DFT results

1. theta-Al2O3, (100) surface, 17.2 Å thick film: DFT-PBEsol calculated band gap 4.33 eV; vs experiment: bulk Al2O3 (θ, C2/m): band gap = 7.4 eV